First-principles data

formula; space group; case; method; remark; result
ZnInGaO4; R3m, no. 160; potassium interstitial defect (K_i); r²SCAN with HSE06 band edges; -; "(1+/0) defect level above the top of the valence band 2.98 eV; (1+/0) defect level below the bottom of the conduction band 0.03 eV"
Ba3W2O9; R-3c; interstitial O; r²SCAN with HSE06 band edges; further charges may be stable; "(0/2−) defect level above the top of the valence band 3.02 eV; (0/2−) defect level below the bottom of the conduction band 1.99 eV"
SiP2O7; P63/m; Nb on Si's site; r²SCAN with HSE06 band edges; further charges may be stable; "(1+/0) defect level above the top of the valence band 4.11 eV; (1+/0) defect level below the bottom of the conduction band 4.08 eV"
Ca3Al2As4; C2/c; Al on As's site, site 8f at 0.11 0.33 0.48; r²SCAN with HSE06 band edges; -; "(1+/0) defect level above the top of the valence band 0.31 eV; (1+/0) defect level below the bottom of the conduction band 1.42 eV; (0/1−) defect level above the top of the valence band 0.61 eV; (0/1−) defect level below the bottom of the conduction band 1.11 eV"
Cu10Te4S13; Cm, no. 8; hydrogen interstitial defect (H_i); DFT-HSE06; -; "(1+/0) defect level above the top of the valence band 0.80 eV; (1+/0) defect level below the bottom of the conduction band 0.45 eV; (0/1−) defect level above the top of the valence band 0.87 eV; (0/1−) defect level below the bottom of the conduction band 0.38 eV"
Al8SbAs7; F-43m; As vacancy, site 24g at 0.5 0.25 0.25; DD-RSH-CAM; further charges may be stable; "(1+/1−) defect level above the top of the valence band 1.13 eV; (1+/1−) defect level below the bottom of the conduction band 0.67 eV"
Ag2TiF6; P42/mnm, no. 136; substitutional aluminum impurity at the titanium site (Al_Ti); r²SCAN with HSE06 band edges; further charges may be stable; "(0/1−) defect level above the top of the valence band 1.74 eV; (0/1−) defect level below the bottom of the conduction band 2.48 eV"
diamond cubic Si; Fd-3m, no. 227; interstitial silicon (Si_i); DFT-HSE06; -; "(0/1−) defect level above the top of the valence band 1.07 eV; (0/1−) defect level below the bottom of the conduction band 0.08 eV"